First-principles data

Rh₂Si₃Y₃ (space group Cmcm), (001) surface plane, Y termination above Rh; DFT (r2SCAN); workfunction: 2.81 eV
Cu3Au-type HfRh₃, (110) surface plane, a half-occupied layer of Rh termination above HfRh; DFT (r2SCAN); workfunction: 4.27 eV
B₂FeMn (space group Amm2), (100) surface plane, FeB termination above MnB; DFT (r2SCAN); workfunction: 4.72 eV
Cu₂LaMg (space group P6₃/mmc), (101̄1) surface plane, La termination above Cu; DFT (r2SCAN); workfunction: 2.42 eV